Sr4Se3S [Pm-3m] by DFT-PBE -> mean electron mass 0.40 electron masses